formula; space group; system; theory; remark; result
C2I4O2Pt2; C2/c; +1.6% biaxial (010) strain at constant perpendicular cell length; rVV10; doubtful; reciprocal of the direction-averaged inverse hole effective mass 2.092 m_0
RbAuCl4; C2/c; -; LDA; -; calculated Eg^dir 1.734 eV
Nb8Re; I4/mmm; -; HSE06; -; D(E) averaged from about 0.2 eV below to about 0.2 eV above EF 0.946 states/eV per atom
VF4; P21/c; magnetic ordering: ferromagnetic; r²SCAN+D3(BJ); -; largest atomic spin magnetic moment 1.009 μ_B